Task: estimate the r2SCAN result for PdSnF6 [R-3] (+0.75% biaxial strain in the (0001) plane).
Answer: density of states within about 0.2 eV of the Fermi energy 0.881 states/eV per atom, strain-induced change in total energy 0.016 meV per atom and mean in-plane normal stress in the tension-positive convention 0.096 GPa

Task: estimate the LDA result for W5Al [P4/mmm].
Answer: density of states within about 0.2 eV of the Fermi energy 1.012 states/eV per atom

Q: What does HSE12s give for ZnLaPtAu [R3m] (at the lattice parameters of MgLaPtAu)?
A: The density of states within about 0.2 eV of the Fermi energy is 0.384 states/eV per atom and the average Fermi velocity is 7.128 10⁵ m/s.

Task: estimate the HSE06 result for W2IrNi [P4/mmm] (at the lattice parameters of W2IrRh).
Answer: density of states within about 0.2 eV of the Fermi energy 0.533 states/eV per atom and average Fermi velocity 6.221 10⁵ m/s

Q: What does HSE06 give for Pd2FeAu [P4/mmm] (remark: doubtful: it relaxed to a cell whose proportions differ from the given one's by over 8%)?
A: The density of states within about 0.2 eV of the Fermi energy is 0.294 states/eV per atom, the spin polarization P close to the Fermi level is -32.59 %, the GH is 42.69 GPa, the Young's modulus (Voigt–Reuss–Hill average) is 117.5 GPa, the elastic stiffness coefficient c11 is 209.9 GPa and the elastic stiffness coefficient c12 is 119.7 GPa.

Q: What does LDA give for CoNi3Mn2 [P3m1]?
A: The density of states within about 0.2 eV of the Fermi energy is 1.705 states/eV per atom, the spin polarization P close to the Fermi level is -30.20 % and the maximum site-projected spin moment is 1.622 μB.

Q: What does PBEsol give for LaAgInGa2 [Imm2]?
A: The density of states within about 0.2 eV of the Fermi energy is 0.263 states/eV per atom, the GH is 36.19 GPa, the Young's modulus (Voigt–Reuss–Hill average) is 93.85 GPa, the direction-averaged Drude plasma frequency is 3.613 eV, the bulk resistivity × MFP, directional mean is 26.95 10⁻¹⁶ Ω m² and the ν (Hill average) is 0.297.

Task: estimate the MS2 result for GaSbNP [P3m1] (at the lattice parameters of GaAlNP).
Answer: density of states within about 0.2 eV of the Fermi energy 0.215 states/eV per atom

Q: What does PBEsol give for Sr2Pt2InSi [P4mm]?
A: The density of states within about 0.2 eV of the Fermi energy is 0.665 states/eV per atom, the direction-averaged Drude plasma frequency is 4.238 eV, the intraband plasma energy for polarisation parallel to the basal plane is 4.697 eV, the c-axis Drude plasma frequency is 3.122 eV, the bulk resistivity × MFP, directional mean is 14.25 10⁻¹⁶ Ω m² and the basal-plane ρλ is 11.64 10⁻¹⁶ Ω m².

Task: estimate the OFR2 result for Co2C [Pnnm] (+2.4% uniaxial strain along [100], other dimensions held).
Answer: density of states within about 0.2 eV of the Fermi energy 1.025 states/eV per atom, strain-induced change in total energy 5.531 meV per atom and σ (uniaxial, tension positive) 8.415 GPa

Task: estimate the AM05 result for RhCo5 [P4/mmm] (at the lattice parameters of RhCu5).
Answer: density of states within about 0.2 eV of the Fermi energy 1.338 states/eV per atom, spin polarization P close to the Fermi level -59.55 % and maximum site-projected spin moment 1.762 μB

Task: estimate the HSE06 result for ordered PdIn0.5Al0.5 [P4/mmm].
Answer: density of states within about 0.2 eV of the Fermi energy 0.275 states/eV per atom, average Fermi velocity 9.882 10⁵ m/s, GH 48.31 GPa, Young's modulus (Voigt–Reuss–Hill average) 130.1 GPa, elastic stiffness coefficient c11 188.9 GPa and elastic stiffness coefficient c12 121.5 GPa